First-principles data

a-Si$_3$N$_4$ surface bearing 4.3 NH$_2$ groups and 4.3 NH groups per nm², reaction [C5HF6O2]* + RuO4 → [C5HF6O2]O2RuO2* at a full inhibitor layer of hexafluoroacetylacetone (enol) (bound by Hhfac + NH2* → C5HO2F6* + NH3; 1.7 per nm²), 1.16 nm² periodic slab model | r2SCAN+rVV10 (remark: not checked against measurements; its edge-sharing tetrahedra may be unusually reactive; one patch of a glass that a learned potential made; the slab has a lower form) | energy of the transition state with respect to the separated reactants: 0.02 eV | reaction barrier from the adsorbed state: 0.51 eV
V_O near the a-HfO$_2$/a-SiO$_2$ interface, 5.4 Å into the amorphous SiO2 from interface 1, total charge 0, reaction: Si-Si + H2 → Si-H + H-Si | DFT (r2SCAN) (remark: one path at one site in one model; the products have a lower arrangement; not checked against measurements) | reverse barrier: 1.75 eV | E$_{FS}$ − E$_{IS}$: 1.54 eV
polar orthorhombic (Pca21) HfO2 with Al on 6.25% of the cation sites and compensating vacancies on 1.56% of the O sites, (001) film at +2% biaxial strain, one quasi-random Hf30Al2O63 cell | r2SCAN+rVV10 | effective coordination of Al atoms: 4.8 | average bond length l$_{av}$ of Al: 1.894 Å | effective coordination of Hf atoms: 6.4 | average bond length l$_{av}$ of Hf: 2.130 Å | effective coordination of O atoms: 3.2 | average bond length l$_{av}$ of O: 2.113 Å
amorphous InGaZn$_4$O$_7$ capped with amorphous HfO$_2$, O atom (bonded to 1 H at 0.97 Å, 1 Zn at 1.99 Å and 2 Hf at 2.23 to 2.75 Å; bonded to the added H; 0.1 Å into the amorphous InGaZn4O7 from the interface) at an O vacancy with added 2 H (charge +2; 0.1 Å into the amorphous InGaZn4O7 from the interface) in a stack | hybrid DFT (HSE06) (remark: one small model of the interface; includes a wider rearrangement of the stack) | ground-state O partial charge from intrinsic atomic orbitals: -0.94 e
bare W(110), reaction C4H10O3P* + H2O → BuPO3H2 + OH* at a full inhibitor layer of butylphosphonic acid (bound by BuPO3H2 → PC4H10O3* + ½ H2; 5.4 per nm²), 1.48 nm² cell, gas at 10 Pa | transition-state theory on rev-vdW-DF2//r2SCAN+rVV10 (remark: r2SCAN+rVV10 missed its lab check on layers' densities and losses; other bonds change too) | common logarithm of the rate coefficient for the reverse process (per second) at 250 °C: 10.8
the gas-phase dissociative ionization e⁻ + NEt3 → CH3CHN(CH2CH3)2⁺ + H + 2 e⁻, parent molecule: triethylamine | r2SCAN-D4//ωB97X-D3(BJ) | thermochemical threshold at 0 K: 8.58 eV
non-crystalline InGaZnO$_4$ formed by cooling at 3 kelvin per picosecond, O atom (of a hydroxyl; neighbours In at 2.12 Å (which has 6 O), In at 2.14 Å (6 O); H at 0.980 Å; 0.98 Å from the defect) at interstitial H (charge +1; as a hydroxyl; nearest metals Ga at 2.5 Å, Ga at 2.5 Å, In at 2.7 Å, In at 2.7 Å and In at 3.0 Å) | HSE06 ΔSCF on r2SCAN geometries (remark: a learned potential made the glass; without the cell's charged background, about 0.2 eV higher per unit of positive charge) | oxygen 1s core-level binding energy minus its mean value in the film without defects: 1.30 eV
4H-silicon carbide (P6$_3$mc, hexagonal), oxygen–carbon defect pair ($\mathrm{O_{i}}$–$\mathrm{C_{Si}}$), 4H polytype, charge 0, C1 symmetry, local vibrational mode: the 3rd highest of 6, mostly of atoms other than the defect's O and C, in a phonon gap | DFT (r2SCAN) | kinetic energy fraction of the mode localized on a C neighbor at 1.41 Å from the defect O: 0.28 | modal kinetic energy fraction (one C at 1.69 Å from the defect C): 0.17 | modal kinetic energy fraction (one C at 1.70 Å from the defect C): 0.11 | squared amplitude of the normalized mass-weighted eigenvector on a C atom close to the defect: 0.06 | kinetic energy fraction of the mode localized on a Si neighbor at 1.96 Å from the defect O: 0.03 | modal kinetic energy fraction (one C at 1.64 Å from the defect C): 0.02
amorphous SiO$_2$ with 4.1 OH/nm², reaction O-[C3H9Si]* + SiH(NMe2)3 → O-SiH(NMe2)2* + [C3H9Si]NMe2 (SiH(NMe2)3 = tris(dimethylamino)silane) at a full inhibitor layer of (dimethylamino)trimethylsilane (bound by SiMe3(NMe2) + H* → SiC3H9* + C2H7N; 2.8 per nm²), 1.45 nm² periodic slab model | ωB97M-V//r2SCAN+rVV10 (remark: not checked against measurements; one patch of a glass that a learned potential made; the slab has a lower form) | energy of the transition state with respect to the separated reactants: 1.85 eV | reaction barrier from the adsorbed state: 2.58 eV | E(adsorbed products) − E(separated reactants): 1.25 eV | reaction energy from the separated reactants to the separated products: -0.06 eV
the gas-phase reaction Ta(iBu)Cl4 → TaHCl4 + Me2C=CH2 | r2SCAN-D4//PBE0-D3(BJ) (remark: not checked against measurements) | ΔrH(298 K): 102.5 kJ/mol
initially clean anatase TiO$_2$(101) after adsorption of 3.4 HF/nm², in-plane supercell area: 1.16 nm2 | r2SCAN+rVV10 (remark: a rebuilt layer, which a real surface needn't reach) | mean Bader charge of added H bonded to 1 O: 0.63 e | mean H-O bond length for added H bonded to 1 O: 0.966 Å
x = 1.75 composition of a-SiOₓ modeled by Si$_{40}$O$_{70}$, one H2 molecule | PBE0-D3(BJ) on r2SCAN+rVV10 geometries (remark: not checked against measurements; the glass is a bond-switching model) | dissolution energy at the most favourable site (referenced to the free gas, negative for binding, 5-cell median): -0.16 eV
L12 LaSn3 (Pm-3m), (111) top surface, current in that plane and perpendicular to [10-1], single crystal with fully diffuse surfaces | r2SCAN + a Boltzmann size-effect model (remark: not checked against measurements; its bulk resistivity comes from a calculation that missed its lab check; the lattice has imaginary phonons at 295 K in one or more functionals) | 295 K resistivity of a 5 nm-thick film: 35.2 micro-ohm cm | 295 K resistivity of a 10 nm-thick film: 30.9 micro-ohm cm | 295 K resistivity of a 20 nm-thick film: 28.8 micro-ohm cm
gas-phase dissociative electron attachment e⁻ + SnH2(PMe3) → SnH(PMe3)⁻ + H | ωB97M-V//ωB97X-D3(BJ) (remark: not checked against measurements; a ground state's spin is unsure) | thermochemical threshold at 0 K: 2.33 eV
gas-phase dissociative electron attachment e⁻ + ScCl3(NHMe2) → ScCl2(NHMe2) + Cl⁻ | B2GP-PLYP-D3(BJ)//ωB97X-D3(BJ) (remark: not checked against measurements) | thermochemical threshold at 0 K: 1.98 eV
(20$\bar{2}$3)[1$\bar{2}$10] symmetric tilt grain boundary of hcp Re | r2SCAN + Landauer transport (remark: this method missed its lab check) | areal resistance: 0.933 fΩ m² | mean electron reflectivity: 54.2 % | Landauer conductance per unit cross-sectional area: 0.5811 ×10¹⁵ S/m²
MoH adsorbed on the Mo (110) facet | rev-vdW-DF2 (remark: this method missed its lab check) | reaction energy for formation from Mo(s) and H$_2$(g): 0.58 eV
beta-gallium(III) oxide (C2/m, monoclinic), substitutional hafnium on the gallium site, octahedral Ga site, +1 charge state, phonon-carrier scattering neglected, defect concentration 1×10²⁰ cm⁻³, lattice parameters b < c < a | HSE06 (partly with r2SCAN force constants) + T-matrix and Boltzmann transport (remark: the same calculation in r2SCAN missed its lab check on dopants that give free carriers; the defect's scattering is probably a little low) | a-axis phonon thermal conductivity at 300 K: 10.1 W/m·K | phonon thermal conductivity in the b direction at 300 K: 16.2 W/m·K | κ$_{ph}$ (⊥ ab, T = 300 K): 13.3 W/m·K
(2×1)-reconstructed Si(100) surface with each dimer atom capped by one H, C atom (in C4H12NSi; bonded to 2 H, N and C; one of 2 alike) of the adsorbed product of the step Si-H* + SiH2(NEt2)2 → Si-SiH2(NEt2)* + HNEt2, surface coverage 0.85 nm⁻² | PBEsol ΔSCF on r2SCAN+rVV10 geometries (remark: its lab check passed, but had no case like this; the product may have lower forms) | binding energy E$_b$ of the carbon 1s level with respect to the vacuum level of the surface without adsorbates (calibrated to one measured line): 290.52 eV
TiCpCl3 adsorbed on Al-terminated γ-TiAl(110) | optB88-vdW//rev-vdW-DF2 (remark: the same calculation in rev-vdW-DF2 missed its lab check on binding energies) | harmonic Gibbs free energy of adsorption at 10 Pa and 200 °C: 0.21 eV | harmonic Gibbs free energy of adsorption at 10 Pa and 300 °C: 0.46 eV | harmonic Gibbs free energy of adsorption at 10 Pa and 400 °C: 0.71 eV
P substituting for Ni at the coincidence interface of NiAl(110) with Ta-terminated WC-type TaN(0001), one solute atom per 1.51 nm², matched at 13:20 surface cells, rotated by 16.1°, TaN strained by 1.5% and -0.6% | DFT-PBEsol (remark: the same calculation in r2SCAN missed its lab check; an idealized interface, with no sites tried inside the TaN; the conductor would break within itself first) | change in Griffith work of interfacial separation per solute atom (Rice-Wang, negative if embrittling), solute on the TaN fracture surface: -1.43 eV
solid Cu(S2CNMe2)2, molecular crystal in the C2/c structure, primitive cell of 4 formula units | rev-vdW-DF2 | average copper–sulfur bond length: 2.346 Å | smallest intermolecular S–H separation: 2.70 Å | smallest intermolecular S–C separation: 3.40 Å | minimum intermolecular S–S distance: 3.60 Å | smallest intermolecular Cu–S separation: 2.61 Å
zinc-blende BP (F-43m), Be on B's site, charge -1, no free-carrier scattering | r2SCAN + T-matrix and Boltzmann transport (remark: this method missed its lab check on dopants that give free carriers) | lattice thermal conductivity at 300 K for a defect concentration of 1 × 10¹⁷ cm⁻³: 473 W/m·K | lattice thermal conductivity κ$_L$ (300 K, 1e18 defects/cm³): 470 W/m·K | phononic thermal conductivity at 300 K with 1 × 10¹⁹ defects per cubic centimetre: 451 W/m·K | κ$_L$ at 300 K with 1 × 10²⁰ defects/cm³: 346 W/m·K | lattice thermal conductivity at 300 K for a defect concentration of 1 × 10²¹ cm⁻³: 165 W/m·K
the reaction cyclo[C(CH2CH3)CH2CH2CHCHCH]* → cyclo[C(CH2CH3)CH2CHCHCHCH]* + H* on Ru(10-15) | rev-vdW-DF2 (remark: not checked against measurements) | ΔE$_{rxn}$ (species adsorbed separately): -0.42 eV
Si–N bond cleavage by aqueous H$_2$PO$_4$⁻ in the silicon nitride cluster model Si(NHSiH$_3$)$_2$(OH)-NHSiH$_3$, 3 extra explicit H2O, [etchant] = 1 M, second alternative to the lowest path found, associative | PBE0-D3(BJ)/SMD//B3LYP-D4 (remark: this method missed its lab check; ωB97M-V's Si-N barriers are far below those from measured etch rates) | Gibbs free energy barrier at 25 °C (largest rise from the reactants or any preceding minimum): 65.9 kJ/mol
gaseous SbO2(OH), name: hydroxodioxoantimony | ωB97M-V//ωB97X-D3(BJ) (remark: not checked against measurements) | first vertical ionization energy: 11.35 eV | AIE: 10.85 eV | vertical electron affinity EA_v: 1.63 eV | adiabatic electron affinity: 3.04 eV
the aqueous cleavage of the Ge-Ge bond of GeF3-GeH3 (a cluster model of germanium) by water, 3 further explicit waters, in pure water, associative path | ωB97M-V/SMD//B3LYP-D4 (remark: this method missed its lab check; no saddle was found, so a constrained structure stands in for it) | electronic energy of the first transition state (Ge-O bond formation) relative to the separated reactants: -18.1 kJ/mol
InGaZnO4 (R3m) with Zr on 11.1% of the Zn sites (1.4×10²¹ cm⁻³), crystal with Ga and Zn in separate layers, periodic array of neutral dopants, at the undoped r2SCAN lattice, no spin-orbit coupling | TASK on r2SCAN geometries (remark: not checked against measurements) | root-mean-square matrix element for electron scattering by dopants, multiplied by the cell volume, at wavevector transfer 0.73 Å⁻¹ and 1.51 eV from the band edge: 5 eV Å³
Zr$_5$ZnSb$_3$ (P6$_3$/mcm, hexagonal), r2SCAN lattice parameters and atomic positions | HSE06 + Boltzmann transport with a constant mean free path (remark: not checked against measurements) | [ρ(B) − ρ(0)]/ρ(0) (orbital, B ⊥ J, mean of three axes, Bλ = 100 T nm): 4.1 % | [ρ(B) − ρ(0)]/ρ(0) (orbital, B ⊥ J, mean of three axes, Bλ = 1000 T nm): 50 % | orbital Δρ/ρ (B ∥ I, three-axis average, Bℓ = 100 T nm): 1.9 % | orbital Δρ/ρ (B ∥ I, three-axis average, Bℓ = 1000 T nm): 21 %
D024 TiNi$_3$, r2SCAN lattice parameters and atomic positions | LAK + Boltzmann transport with a constant mean free path (remark: not checked against measurements) | [ρ(B) − ρ(0)]/ρ(0) (orbital, B ⊥ J, mean of three axes, Bλ = 100 T nm): 0.92 % | [ρ(B) − ρ(0)]/ρ(0) (orbital, B ⊥ J, mean of three axes, Bλ = 1000 T nm): 51 % | orbital Δρ/ρ (B ∥ I, three-axis average, Bℓ = 100 T nm): 0.12 % | orbital Δρ/ρ (B ∥ I, three-axis average, Bℓ = 1000 T nm): 2.9 %
(0001) surface of graphite, one impact of a neutral 14 eV Ar atom, polar angle of incidence 60°, impact parameters of 1.74 Å and 1.03 Å with respect to two first-layer C atoms, surface temperature 0 K, depth counted downward from the top host atom | r2SCAN molecular dynamics (remark: one trajectory, not a mean) | slab kinetic energy at 168.2 fs: 2.25 eV
wurtzite zinc oxide (P6$_3$mc, hexagonal), vacancy–sodium defect pair ($\mathrm{V_{Zn}}$–$\mathrm{Na_{Zn}}$), at the energy minimum of the migration path | hybrid DFT (HSE06) (remark: the pair may not be bound; a rival form or path lies close; not checked against measurements) | charge-state -3 relaxation volume, Fermi level pinned to the valence band edge: 9.1 Å3 | relaxation volume in charge state -3 with the Fermi level at the conduction band minimum: 1.3 Å3